DFT results

r2SCAN meta-GGA run on Ti2ZnGa3 [Cmmm, no. 65] finished: formation energy per atom = -0.47 eV atom⁻¹
HSE06 hybrid DFT run on YScAu2Sn2 [P3m1, no. 156] (remark: doubtful: the average over energy may be far from the value at the Fermi level itself, and can even change the other way) finished: electronic DOS in a window of about ±0.2 eV centered on the Fermi energy = 0.134 states/eV per atom
DFT (PBEsol) run on Ga5Al2As5Sb2 [R3m, no. 160], uniaxial [0001] strain of +4.5%, laterally clamped finished: E(ε) − E(0) = 18.22 meV/atom, σ (uniaxial, tension positive) = 5.228 GPa
HSE06 hybrid DFT run on Mg3S2Se [Imm2, no. 44] finished: V/N = 23.8 Å³ per atom